DFT results

Crystal; Symmetry; System; Theory; Result
CsAgF3; I4/mcm; at 300 K; r²SCAN; "v_median of heat carriers along the axis of largest κ 2.1 km s⁻¹; τ_median of heat carriers along the axis of largest κ 2.0 ps"
1T-hafnium disulphide; -; temperature: 600 K; r²SCAN+rVV10; "median speed of heat-carrying phonons along the lowest-κ direction 1.5 km s⁻¹; median phonon scattering time for heat-carrying modes in the direction of poorest heat conduction 36 ps"
rhombohedral Pt₃MnO₈; R3̄m; temperature: 300 K; r²SCAN+rVV10; "median speed of heat-carrying phonons along the lowest-κ direction 1.1 km s⁻¹; median phonon scattering time for heat-carrying modes in the direction of poorest heat conduction 58 ps"
α-SrGeP₂O₈; -; temperature: 300 K; r²SCAN; "median speed of heat-carrying phonons along the lowest-κ direction 2.2 km s⁻¹; median phonon scattering time for heat-carrying modes in the direction of poorest heat conduction 8.2 ps"